Simulation summary

Within HSE06, the complex formed by S substituting for N and Zr substituting for Al in wurtzite aluminum nitride (charge +1, spin 1/2, about Cs symmetry, nucleus: S with 3 Al at 2.20 Å and 1 Zr at 2.44 Å, part of the defect, 2.44 Å from the atom with the most spin) (remark: the isotropic part lacks core polarization) is found to have an isotropic ³³S hyperfine coupling a of -10.6 MHz and an axial ³³S hyperfine coupling b (A∥ = a + 2b) of -0.84 MHz.